When Ag4TeSeS4 in Cm is calculated with HSE06 hybrid DFT (remark: doubtful: it includes the strain energy of another functional's geometry), the mixing energy relative to Ag4TeSe5 and Ag4TeS5 in the I4/m structure is -0.834 meV atom⁻¹.
We ran GGA-PBEsol on Ag4TeSe2S3 in C2/m (remark: doubtful: the cell and its end members may not have kept one structure) and found that its mixing energy relative to Ag4TeSe5 and Ag4TeS5 in the I4/m structure is 4.124 meV atom⁻¹.